Formula & Space group & Method & Remark & Result \\
\hline
Li2MgGeS4 & I-4 & HSE12s & - & calculated band-gap energy 4.21 eV \\
AsHgInSe & No. 160 & DFT-PBEsol & - & bulk modulus K 53 GPa \\
FeCo2InN & P4/mmm & DFT (r2SCAN) & doubtful & volume 11.4 A^3/atom \\
RhPdNi2Ge2 & P4mm & hybrid DFT (HSE06) & - & calculated band-gap energy 0.00 eV \\